Relaxed structures from a DFT study of interstitial C near the interface of Al2O3 on 4H-SiC(0001)

They can include metastable forms and reference structures, such as a clean host or a free molecule. Learned potentials proposed many of the starting structures, and made any amorphous part.

A periodic cell (Al50C76H4O81Si75, charge -2), relaxed in r2SCAN:
286
Lattice="11.0974 0 0 -0.4268 11.0892 0 0.2194 0.2714 24.2736" pbc="T T T"
C 0.015 0.061 0.119
C 8.133 0.795 0.142
C 10.296 3.082 0.212
C 7.287 3.754 0.231
C 4.253 4.432 0.187
C 6.455 6.649 0.249
C 0.403 8.195 0.196
C 5.556 9.623 0.199
C 5.146 1.512 0.323
C 3.402 7.514 0.279
C 8.617 8.892 0.312
C 2.558 10.474 0.259
C 2.185 2.332 0.372
C 1.274 5.228 0.396
C 9.432 5.972 0.435
Si 6.455 0.259 0.812
Si 0.421 1.807 0.801
Si 8.578 2.517 0.783
Si 5.582 3.266 0.84
Si 4.709 6.184 0.766
Si 6.852 8.393 0.824
Si 0.83 9.897 0.817
Si 8.976 10.675 0.812
Si 7.706 5.447 0.913
Si 1.671 7.014 0.855
Si 3.889 9.207 0.894
Si 3.459 1.064 0.971
Si 2.611 4.045 1.008
Si 10.679 4.731 1.046
Si 9.883 7.694 0.987
C 6.443 0.289 2.735
C 0.463 1.776 2.734
C 8.578 2.515 2.726
C 4.709 6.216 2.714
C 6.872 8.428 2.74
C 0.884 9.921 2.741
C 9.004 10.659 2.737
C 3.45 1.047 2.822
C 5.58 3.261 2.755
C 7.711 5.464 2.801
C 1.727 6.958 2.773
C 9.863 7.691 2.85
C 3.863 9.198 2.777
C 2.597 4.01 2.854
C 10.696 4.728 2.882
Si 1.729 0.544 3.393
Si 9.849 1.289 3.374
Si 6.872 2.02 3.362
Si 3.892 2.775 3.431
Si 0.886 3.487 3.437
Si 8.976 4.224 3.43
Si 5.995 4.988 3.388
Si 3.022 5.749 3.412
Si 8.14 7.196 3.41
Si 5.155 7.939 3.365
Si 2.157 8.687 3.392
Si 10.278 9.433 3.399
Si 7.298 10.155 3.37
Si 4.32 10.901 3.41
Si 0.04 6.466 3.457
C 1.743 0.543 5.293
C 9.856 1.291 5.285
C 6.868 2.022 5.275
C 3.888 2.765 5.317
C 0.895 3.491 5.323
C 8.992 4.235 5.319
C 6.004 4.987 5.291
C 3.027 5.73 5.309
C 0.044 6.458 5.336
C 8.143 7.2 5.304
C 5.157 7.938 5.277
C 2.169 8.679 5.296
C 10.285 9.429 5.297
C 7.298 10.154 5.277
C 4.311 10.896 5.301
Si 6.447 0.296 5.91
Si 3.453 1.036 5.921
Si 0.466 1.768 5.929
Si 8.568 2.511 5.922
Si 5.599 3.26 5.919
Si 2.605 3.998 5.933
Si 10.708 4.728 5.939
Si 7.714 5.476 5.924
Si 4.734 6.219 5.926
Si 1.75 6.955 5.941
Si 9.854 7.7 5.924
Si 6.864 8.433 5.915
Si 3.88 9.169 5.92
Si 0.894 9.908 5.924
Si 9.001 10.655 5.913
C 6.442 0.291 7.797
C 3.457 1.036 7.807
C 0.476 1.766 7.815
C 8.566 2.511 7.811
C 5.605 3.262 7.807
C 2.61 3.994 7.821
C 10.714 4.726 7.822
C 7.728 5.479 7.806
C 4.741 6.216 7.816
C 1.755 6.943 7.826
C 9.86 7.7 7.802
C 6.867 8.431 7.803
C 3.882 9.168 7.816
C 0.904 9.897 7.811
C 9.004 10.654 7.801
Si 8.139 0.783 8.44
Si 5.171 1.533 8.426
Si 2.188 2.267 8.449
Si 10.279 2.991 8.433
Si 4.322 4.488 8.446
Si 9.436 5.978 8.442
Si 8.574 8.927 8.439
Si 10.721 11.123 8.439
Si 7.306 3.769 8.459
Si 1.327 5.216 8.461
Si 6.453 6.705 8.455
Si 3.46 7.442 8.458
Si 0.471 8.169 8.45
Si 5.593 9.657 8.455
Si 2.605 10.405 8.454
C 8.123 0.778 10.334
C 5.175 1.544 10.295
C 10.271 2.974 10.308
C 4.327 4.48 10.342
C 9.457 5.991 10.309
C 6.463 6.701 10.336
C 0.484 8.151 10.34
C 8.576 8.933 10.315
C 10.732 11.105 10.324
C 2.199 2.271 10.36
C 7.317 3.789 10.372
C 1.329 5.195 10.366
C 3.455 7.434 10.353
C 5.59 9.65 10.355
C 2.61 10.412 10.358
Si 0.474 1.753 10.908
Si 8.556 2.5 10.906
Si 5.619 3.257 10.942
Si 10.688 4.713 10.937
Si 9 10.65 10.924
Si 6.41 0.29 10.974
Si 3.491 1.053 10.965
Si 2.625 3.993 10.963
Si 7.782 5.537 11.032
Si 4.764 6.214 10.952
Si 1.752 6.91 10.978
Si 9.859 7.712 10.959
Si 6.878 8.419 10.998
Si 3.886 9.156 10.957
Si 0.911 9.864 10.964
H 0.5 1.719 12.381
H 4.741 6.189 12.441
O 10.579 4.623 12.515
O 9.083 10.736 12.549
O 6.199 0.348 12.599
O 3.639 1.135 12.637
O 8.448 2.459 12.563
O 5.605 3.174 12.609
O 2.776 3.999 12.639
O 7.985 5.715 12.649
O 1.835 6.855 12.637
O 9.764 7.877 12.606
O 6.925 8.296 12.593
O 3.801 9.239 12.6
O 0.906 9.64 12.602
Al 4.291 10.802 13.488
Al 3.995 2.86 13.596
Al 8.123 7.424 13.561
Al 9.377 4.068 13.676
Al 2.024 8.449 13.713
Al 10.235 9.374 13.73
Al 9.613 1.001 13.79
Al 6.928 2.346 13.772
Al 2.557 5.393 13.963
O 10.35 2.589 14.168
O 10.564 11.085 14.386
O 7.994 1.005 14.601
O 5.156 1.91 14.643
O 7.758 3.762 14.594
O 8.741 8.89 14.614
O 2.76 10.144 14.569
O 3.943 4.365 14.74
O 2.943 7.057 14.715
O 0.501 8.649 14.79
O 2.074 1.735 14.863
Al 1.179 11.094 14.875
O 1.257 4.552 14.975
O 9.781 5.251 14.982
Al 0.707 2.81 15.131
O 5.239 10.401 15.075
O 7.603 6.813 15.201
Al 7.96 5.152 15.733
Al 6.743 11.137 15.793
Al 0.109 5.51 15.998
Al 3.935 9.583 16.047
Al 8.166 8.351 16.226
Al 4.809 1.393 16.286
Al 4.494 4.434 16.417
Al 2.935 7.16 16.485
O 1.089 6.831 16.647
O 0.702 10.64 16.564
O 10.953 2.361 16.702
O 6.276 4.431 16.732
Al 0.43 8.544 16.664
O 4.632 8.001 16.822
O 2.415 8.868 16.793
O 6.475 1.387 16.893
O 7.392 9.938 16.87
O 3.605 11.081 16.983
O 9.739 8.186 17.121
O 4.18 2.816 17.17
O 9.009 5.158 17.25
O 3.321 5.54 17.27
Al 0.372 0.898 17.596
O 0.373 4.69 17.618
Al 6.759 2.993 17.734
O 7.334 7.419 17.692
Al 10.017 3.616 17.8
Al 2.041 10.45 17.805
O 2.041 1.151 18.203
O 8.411 2.883 18.209
Al 5.734 7.881 18.228
Al 8.794 6.591 18.296
Al 1.885 5.219 18.379
O 9.202 0.405 18.54
Al 3.322 2.221 18.614
O 0.716 8.868 18.551
Al 7.311 10.444 18.742
O 5.646 9.59 18.877
C 10.214 11.023 18.999
O 2.354 3.614 19.185
Al 10.046 9.054 19.154
O 2.768 10.011 19.325
O 10.509 2.817 19.351
O 6.065 3.546 19.385
O 4.543 1.254 19.51
O 5.428 6.524 19.516
O 9.933 7.216 19.479
Al 8.94 1.771 19.574
O 7.137 0.971 19.742
O 8.2 5.538 19.694
O 1.756 6.431 19.697
O 8.18 9.217 19.678
Al 4.384 10.547 19.657
Al 1.889 8.382 19.795
Al 6.541 5.179 19.915
Al 0.976 2.884 20.105
Al 5.875 2.101 20.492
O 3.476 8.149 20.58
Al 9.454 6.252 20.917
O 1.554 1.439 20.984
Al 4.482 6.891 21.04
O 10.187 9.445 21.127
Al 10.596 11.304 21.098
O 0.719 4.21 21.215
O 9.506 1.278 21.272
Al 1.519 5.838 21.44
O 4.521 10.355 21.442
O 1.413 8.998 21.474
Al 8.463 9.098 21.455
O 4.406 2.594 21.631
O 3.449 5.506 21.624
O 8.276 7.308 21.726
O 6.46 5.175 21.773
O 11.029 6.785 21.797
O 7.141 2.4 21.883
O 5.743 7.893 21.896
O 9.245 4.662 22.013
Al 3.041 9.344 21.999
O 7.27 10.351 22.015
Al 2.952 1.46 22.083
Al 8.196 0.961 22.404
Al 7.647 3.984 22.536
Al -0.031 8.549 22.489
Al 5.742 9.613 22.496
Al 3.916 4.079 22.618
Al 6.88 6.777 22.595
Al 10.848 4.219 22.72
O -0.141 11.272 22.949
O 2.735 10.977 23.015
O 3.522 8.085 23.134
O 2.598 2.816 23.184
O 1.266 5.228 23.248
O 9.254 9.018 23.201
H 5.343 1.777 23.503
H 9.703 6.296 23.621

A periodic cell (Al50C76H4O81Si75, charge -2), relaxed in r2SCAN:
286
Lattice="11.0974 0 0 -0.4268 11.0892 0 0.2194 0.2714 24.2736" pbc="T T T"
C 8.175 0.763 0.116
C 10.309 3.049 0.219
C 7.313 3.719 0.215
C 4.295 4.432 0.184
C 6.489 6.636 0.219
C 0.437 8.195 0.218
C 5.58 9.6 0.201
C -0.365 11.08 0.232
C 5.18 1.491 0.329
C 2.253 2.308 0.345
C 1.286 5.18 0.307
C 3.43 7.494 0.281
C 8.648 8.877 0.278
C 2.608 10.447 0.332
C 9.456 5.957 0.413
Si 6.488 0.236 0.804
Si 0.464 1.791 0.755
Si 8.613 2.494 0.775
Si 5.612 3.251 0.835
Si 4.746 6.17 0.758
Si 1.687 6.976 0.816
Si 6.882 8.372 0.809
Si 8.998 10.646 0.84
Si 7.736 5.424 0.885
Si 3.923 9.179 0.926
Si 0.889 9.858 0.904
Si 3.497 1.046 1.002
Si 2.64 4.03 0.972
Si 10.693 4.696 0.986
Si 9.913 7.67 0.968
C 6.468 0.267 2.733
C 0.497 1.748 2.713
C 8.595 2.488 2.723
C 4.737 6.2 2.71
C 6.896 8.406 2.732
C 3.479 1.03 2.845
C 5.603 3.242 2.752
C 2.617 3.994 2.83
C 10.72 4.709 2.847
C 7.732 5.443 2.783
C 1.749 6.927 2.752
C 9.88 7.673 2.838
C 3.892 9.17 2.799
C 0.917 9.891 2.794
C 9.018 10.631 2.75
Si 1.754 0.528 3.405
Si 9.875 1.27 3.363
Si 6.892 2 3.36
Si 3.912 2.764 3.428
Si 0.904 3.469 3.412
Si 9.002 4.204 3.408
Si 6.019 4.969 3.38
Si 3.043 5.727 3.398
Si 0.059 6.439 3.436
Si 8.161 7.173 3.4
Si 5.183 7.915 3.369
Si 2.184 8.65 3.404
Si 10.297 9.406 3.409
Si 7.314 10.132 3.375
Si 4.344 10.88 3.418
C 1.756 0.53 5.303
C 9.871 1.274 5.28
C 6.879 2.004 5.277
C 3.9 2.754 5.316
C 0.908 3.476 5.309
C 9.006 4.219 5.307
C 6.019 4.97 5.287
C 3.042 5.714 5.302
C 0.057 6.441 5.325
C 8.156 7.182 5.3
C 5.175 7.919 5.282
C 2.185 8.655 5.305
C 10.294 9.41 5.303
C 7.307 10.135 5.282
C 4.325 10.878 5.308
Si 6.458 0.279 5.914
Si 3.466 1.024 5.921
Si 0.477 1.757 5.925
Si 8.58 2.497 5.915
Si 5.61 3.245 5.917
Si 2.614 3.984 5.925
Si 10.719 4.712 5.928
Si 7.728 5.458 5.918
Si 4.747 6.2 5.923
Si 1.761 6.934 5.938
Si 9.865 7.68 5.919
Si 6.877 8.413 5.918
Si 3.895 9.15 5.922
Si 0.906 9.891 5.923
Si 9.012 10.639 5.91
C 6.444 0.277 7.802
C 3.462 1.026 7.808
C 0.477 1.758 7.815
C 8.569 2.5 7.812
C 5.608 3.25 7.809
C 2.612 3.983 7.818
C 10.717 4.714 7.819
C 7.733 5.465 7.807
C 4.746 6.201 7.818
C 1.758 6.929 7.826
C 9.863 7.686 7.801
C 6.87 8.416 7.81
C 3.888 9.154 7.819
C 0.907 9.885 7.811
C 9.005 10.642 7.8
Si 8.139 0.771 8.438
Si 5.174 1.522 8.428
Si 2.188 2.258 8.445
Si 10.28 2.983 8.435
Si 4.323 4.475 8.447
Si 9.438 5.967 8.441
Si 0.472 8.157 8.447
Si 8.577 8.914 8.437
Si 2.608 10.393 8.449
Si 10.72 11.115 8.432
Si 7.306 3.757 8.461
Si 1.327 5.204 8.458
Si 6.457 6.689 8.458
Si 3.463 7.429 8.457
Si 5.595 9.644 8.46
C 8.113 0.768 10.332
C 5.168 1.536 10.299
C 10.262 2.972 10.318
C 4.318 4.471 10.347
C 9.45 5.986 10.313
C 6.461 6.687 10.347
C 0.477 8.146 10.34
C 8.569 8.925 10.316
C 10.721 11.102 10.318
C 2.191 2.265 10.357
C 7.306 3.78 10.384
C 1.323 5.19 10.365
C 3.451 7.427 10.356
C 5.581 9.639 10.366
C 2.604 10.405 10.35
Si 0.467 1.748 10.904
Si 8.543 2.488 10.906
Si 10.683 4.714 10.943
Si 0.901 9.865 10.946
Si 8.989 10.644 10.915
Si 6.397 0.282 10.981
Si 3.479 1.045 10.957
Si 5.602 3.246 10.957
Si 2.614 3.988 10.963
Si 7.782 5.525 11.04
Si 4.757 6.203 10.955
Si 1.745 6.906 10.974
Si 9.852 7.709 10.964
Si 6.871 8.409 10.999
Si 3.872 9.15 10.964
H 0.49 1.711 12.378
H 4.728 6.178 12.446
O 10.571 4.664 12.525
O 9.055 10.736 12.547
O 6.171 0.342 12.607
O 3.609 1.123 12.626
O 8.414 2.424 12.563
O 5.561 3.162 12.628
O 2.745 4.006 12.643
O 1.823 6.867 12.635
O 9.744 7.893 12.614
O 6.914 8.278 12.597
O 3.755 9.243 12.611
O 0.879 9.669 12.585
O 8.008 5.691 12.67
Al 4.253 10.819 13.497
Al 3.9 2.834 13.629
Al 8.118 7.442 13.577
Al 9.33 4.154 13.67
Al 1.994 8.495 13.691
Al 10.183 9.445 13.7
Al 9.55 1.069 13.752
Al 6.877 2.366 13.767
Al 2.541 5.432 13.952
O 10.3 2.654 14.139
O 10.515 11.162 14.36
O 7.94 1.034 14.605
O 7.712 3.787 14.585
O 8.713 8.916 14.622
O 2.707 10.179 14.573
O 5.069 1.885 14.664
O 2.883 7.102 14.727
O 2.063 1.788 14.785
O 3.884 4.368 14.768
O 0.459 8.748 14.767
Al 1.124 11.14 14.856
O 1.224 4.609 14.951
O 9.73 5.29 15.034
Al 0.687 2.863 15.053
O 5.198 10.357 15.072
O 7.581 6.847 15.232
Al 7.88 5.161 15.739
Al 6.646 11.179 15.773
Al 0.098 5.555 15.981
Al 3.858 9.611 16.045
Al 8.151 8.403 16.242
Al 4.695 1.463 16.338
Al 4.385 4.423 16.47
Al 2.835 7.195 16.495
O 10.989 2.434 16.626
O 0.972 6.934 16.626
Al 0.373 8.666 16.615
O 0.594 10.724 16.567
O 6.198 4.402 16.727
O 4.541 8.012 16.837
O 2.321 8.917 16.806
O 6.38 1.407 16.872
O 7.356 10.026 16.889
O 3.515 11.113 16.964
O 4.019 2.826 17.244
O 9.71 8.479 17.155
O 8.839 5.085 17.298
O 3.217 5.585 17.273
Al 0.249 0.991 17.584
O 0.282 4.787 17.626
Al 6.845 2.974 17.675
Al 10.016 3.604 17.75
O 7.308 7.452 17.724
Al 1.955 10.5 17.802
O 8.52 2.62 18.007
Al 5.646 7.802 18.221
O 1.904 1.127 18.256
Al 1.804 5.282 18.442
Al 8.664 6.481 18.389
O 9.632 11.257 18.488
O 0.597 9.132 18.59
Al 7.145 10.332 18.68
Al 3.186 2.221 18.758
O 5.563 9.507 18.894
Al 9.934 9.076 19.032
O 10.579 2.674 19.217
O 2.294 3.709 19.188
O 6.203 3.493 19.332
O 2.732 10.043 19.286
Al 9.142 1.481 19.372
O 9.872 7.229 19.421
O 7.338 0.843 19.508
O 4.603 1.231 19.495
O 5.402 6.476 19.519
O 8.197 9.302 19.598
O 1.741 6.62 19.654
Al 4.328 10.505 19.683
O 8.196 5.468 19.767
Al 1.833 8.508 19.819
Al 6.526 5.132 19.96
Al 0.904 3.016 20.206
Al 5.972 2.079 20.429
O 3.47 8.237 20.595
C 1.669 1.372 20.898
O 0.492 4.599 20.909
Al 9.557 6.247 20.961
Al 4.441 6.934 21.041
O 10.194 9.692 20.972
O 9.497 1.048 21.128
Al 1.439 5.996 21.436
Al 8.509 9.154 21.403
Al 11.157 0.426 21.477
O 1.419 9.114 21.498
O 4.524 10.407 21.46
O 4.594 2.659 21.597
O 3.447 5.542 21.607
O 8.287 7.34 21.633
O 7.242 2.336 21.788
O 6.479 5.136 21.792
O 11.033 7.013 21.81
O 5.754 7.881 21.865
O 0.491 2.314 21.967
O 9.299 4.63 22.044
O 7.242 10.325 21.964
Al 3.22 1.436 22.09
Al 3.036 9.383 22.061
Al 8.234 0.905 22.357
Al 7.71 3.942 22.517
Al -0.033 8.777 22.52
Al 5.737 9.586 22.502
Al 10.959 3.926 22.577
Al 4.008 4.121 22.59
Al 6.921 6.778 22.552
O 1.263 5.143 23.144
O 3.564 8.09 23.134
O 9.246 9.015 23.141
O -0.12 10.92 23.11
O 2.821 10.954 23.116
O 2.828 2.781 23.197
H 5.379 1.767 23.508
H 9.758 6.262 23.6

A periodic cell (Al50C76H4O81Si75, charge -1, net moment 1 μB), relaxed in r2SCAN:
286
Lattice="11.0974 0 0 -0.4268 11.0892 0 0.2194 0.2714 24.2736" pbc="T T T"
C 0.073 0.04 0.141
C 8.194 0.797 0.103
C 10.359 3.103 0.176
C 7.345 3.766 0.196
C 4.332 4.481 0.207
C 6.502 6.688 0.205
C 0.475 8.25 0.156
C 5.608 9.658 0.246
C 5.207 1.546 0.344
C 8.664 8.91 0.268
C 2.27 2.383 0.395
C 1.323 5.279 0.361
C 9.491 6.002 0.404
C 3.484 7.574 0.367
C 2.621 10.53 0.355
Si 6.514 0.283 0.819
Si 0.493 1.828 0.753
Si 8.635 2.529 0.752
Si 4.779 6.221 0.786
Si 1.726 7.058 0.84
Si 6.899 8.426 0.819
Si 9.023 10.688 0.811
Si 5.647 3.3 0.855
Si 7.757 5.474 0.874
Si 0.899 9.926 0.874
Si 3.527 1.117 1.026
Si 2.672 4.099 0.998
Si 10.735 4.759 1.024
Si 9.943 7.723 0.954
Si 3.95 9.262 0.971
C 6.492 0.321 2.743
C 0.509 1.792 2.701
C 8.623 2.535 2.702
C 4.757 6.251 2.724
C 6.916 8.448 2.736
C 9.04 10.673 2.729
C 5.629 3.292 2.761
C 2.638 4.054 2.847
C 7.753 5.49 2.772
C 1.774 6.996 2.761
C 9.907 7.72 2.822
C 3.913 9.245 2.836
C 0.928 9.943 2.771
C 3.499 1.088 2.86
C 10.738 4.753 2.859
Si 1.772 0.574 3.402
Si 9.89 1.309 3.355
Si 6.917 2.047 3.364
Si 3.933 2.819 3.441
Si 0.926 3.512 3.418
Si 9.016 4.247 3.408
Si 6.04 5.019 3.388
Si 3.063 5.784 3.413
Si 0.083 6.493 3.441
Si 8.182 7.219 3.396
Si 5.2 7.972 3.382
Si 2.204 8.716 3.416
Si 10.315 9.454 3.402
Si 7.335 10.177 3.373
Si 4.369 10.942 3.443
C 1.769 0.569 5.297
C 9.883 1.311 5.271
C 6.897 2.046 5.277
C 3.915 2.798 5.323
C 0.922 3.512 5.308
C 9.018 4.256 5.302
C 6.034 5.013 5.29
C 3.054 5.76 5.309
C 0.071 6.481 5.323
C 8.172 7.22 5.294
C 5.187 7.962 5.289
C 2.196 8.702 5.311
C 10.308 9.449 5.296
C 7.323 10.175 5.279
C 4.341 10.928 5.324
Si 6.475 0.32 5.919
Si 3.477 1.066 5.927
Si 0.488 1.792 5.923
Si 8.595 2.533 5.915
Si 5.626 3.285 5.921
Si 2.627 4.026 5.929
Si 10.732 4.749 5.926
Si 7.742 5.496 5.918
Si 4.76 6.243 5.928
Si 1.773 6.978 5.944
Si 9.878 7.719 5.918
Si 6.892 8.453 5.917
Si 3.908 9.194 5.93
Si 0.916 9.932 5.926
Si 9.025 10.676 5.909
C 6.455 0.31 7.805
C 3.466 1.057 7.811
C 0.485 1.787 7.809
C 8.579 2.528 7.809
C 5.616 3.28 7.81
C 2.618 4.015 7.819
C 10.724 4.743 7.813
C 7.741 5.495 7.803
C 4.752 6.234 7.818
C 1.765 6.962 7.828
C 9.871 7.716 7.797
C 6.878 8.448 7.807
C 3.895 9.188 7.826
C 0.913 9.919 7.811
C 9.014 10.672 7.798
Si 8.148 0.799 8.439
Si 5.179 1.55 8.426
Si 2.192 2.288 8.442
Si 10.288 3.01 8.429
Si 4.33 4.506 8.443
Si 9.446 5.993 8.437
Si 0.477 8.19 8.444
Si 8.584 8.942 8.434
Si 10.727 11.145 8.433
Si 7.316 3.784 8.454
Si 1.331 5.235 8.457
Si 6.463 6.719 8.453
Si 3.469 7.461 8.461
Si 5.603 9.675 8.463
Si 2.611 10.423 8.454
C 8.117 0.783 10.339
C 5.166 1.556 10.299
C 10.266 2.987 10.308
C 4.321 4.495 10.342
C 9.451 5.999 10.309
C 6.461 6.709 10.335
C 0.474 8.172 10.332
C 8.571 8.942 10.311
C 10.722 11.125 10.319
C 2.189 2.289 10.351
C 7.314 3.794 10.374
C 1.318 5.212 10.365
C 3.451 7.451 10.36
C 5.585 9.666 10.372
C 2.6 10.428 10.358
Si 0.468 1.769 10.908
Si 8.553 2.502 10.899
Si 5.608 3.268 10.932
Si 2.613 4.01 10.947
Si 10.678 4.721 10.946
Si 9.852 7.719 10.949
Si 8.996 10.655 10.91
Si 6.398 0.306 10.986
Si 3.471 1.069 10.952
Si 7.775 5.54 11.024
Si 4.76 6.227 10.954
Si 1.738 6.931 10.963
Si 6.872 8.426 10.998
Si 3.875 9.175 10.965
Si 0.894 9.884 10.957
H 0.494 1.729 12.385
H 4.74 6.197 12.444
O 10.544 4.61 12.525
O 6.165 0.397 12.625
O 3.588 1.154 12.632
O 8.428 2.421 12.562
O 5.575 3.17 12.607
O 2.747 4.003 12.628
O 1.776 6.888 12.619
O 9.733 7.87 12.597
O 6.908 8.285 12.594
O 3.767 9.279 12.61
O 0.848 9.678 12.597
O 9.072 10.714 12.55
O 7.966 5.687 12.652
Al 4.202 10.846 13.493
Al 3.983 2.866 13.559
Al 8.086 7.377 13.552
Al 6.855 2.273 13.733
Al 9.315 4.025 13.652
Al 1.939 8.446 13.688
Al 10.121 9.394 13.686
Al 9.525 0.994 13.79
Al 2.477 5.328 13.978
O 10.286 2.559 14.18
O 10.404 11.06 14.497
O 7.909 0.961 14.607
O 5.051 1.86 14.645
O 7.671 3.7 14.566
O 8.691 8.813 14.615
O 2.647 10.089 14.596
O 2.807 6.989 14.731
O 3.853 4.294 14.751
O 0.412 8.731 14.759
O 1.959 1.596 14.973
O 1.182 4.454 14.979
O 9.681 5.192 14.995
Al 1.03 10.978 14.961
O 5.064 10.425 15.123
Al 0.625 2.704 15.178
O 7.54 6.761 15.208
Al 7.87 5.076 15.685
Al 6.615 11.101 15.77
Al 0.027 5.408 15.97
Al 3.754 9.523 16.049
Al 8.091 8.299 16.217
Al 4.651 1.252 16.266
Al 4.339 4.277 16.442
Al 2.759 7.062 16.498
O 0.866 6.807 16.578
Al 0.295 8.524 16.569
O 10.811 2.257 16.724
O 6.115 4.305 16.738
O 0.531 10.597 16.708
O 4.456 7.95 16.816
O 2.203 8.774 16.759
O 7.245 9.85 16.794
O 6.323 1.283 16.902
O 3.404 10.984 17.069
O 3.975 2.641 17.194
O 3.155 5.415 17.242
O 9.657 8.448 17.165
O 8.822 5.009 17.255
Al 10.857 0.655 17.513
O 0.259 4.596 17.585
Al 6.687 2.89 17.7
O 7.234 7.33 17.686
Al 9.908 3.524 17.811
Al 1.9 10.168 17.939
O 8.342 2.687 18.123
Al 5.612 7.817 18.169
O 9.298 0.248 18.259
Al 1.787 5.01 18.387
Al 8.476 6.289 18.381
Al 7.28 10.386 18.605
Al 3.276 1.992 18.711
O 0.532 8.931 18.677
O 2.126 0.635 18.89
O 5.637 9.496 18.85
Al 9.851 8.756 19.05
O 2.205 3.367 19.14
C 0.691 0.643 19.219
O 2.935 9.359 19.209
O 9.779 6.981 19.341
O 5.968 3.409 19.356
Al 8.953 1.572 19.492
O 10.308 2.864 19.459
O 5.216 6.483 19.486
O 4.585 1.058 19.551
O 1.72 6.346 19.554
O 8.145 9.172 19.559
Al 4.319 10.346 19.632
O 7.226 0.832 19.665
O 7.959 5.392 19.78
Al 1.656 8.261 19.925
Al 6.294 5.058 19.958
Al 0.826 2.806 20.2
Al 5.945 1.961 20.465
Al 9.456 6.256 20.948
O 10.078 9.483 20.92
Al 4.284 6.843 21.013
O 9.594 0.978 21.16
O 0.7 4.306 21.158
Al -0.184 11.243 21.175
O 2.764 7.687 21.262
O 1.54 1.627 21.374
Al 1.604 5.938 21.412
Al 8.375 9.121 21.386
O 1.277 9.558 21.377
O 4.349 10.094 21.388
O 3.514 5.322 21.543
O 4.543 2.514 21.646
O 0 7.026 21.617
O 8.193 7.31 21.636
O 7.284 2.329 21.784
O 6.367 5.051 21.816
O 5.592 7.756 21.822
O 9.282 4.732 22.019
O 7.109 10.261 21.982
Al 3.07 1.538 22.196
Al 2.839 9.412 22.163
Al 8.263 0.834 22.348
Al 7.698 3.936 22.492
Al 6.811 6.724 22.535
Al -0.104 8.807 22.473
Al 4.129 4.071 22.63
Al 5.554 9.467 22.578
Al 10.91 4.271 22.703
O -0.162 10.976 23.004
O 9.213 9.006 23.122
O 2.799 11.061 23.119
O 2.781 2.925 23.242
O 1.252 5.36 23.204
O 3.793 8.513 23.331
H 5.4 1.794 23.524
H 9.758 6.338 23.591
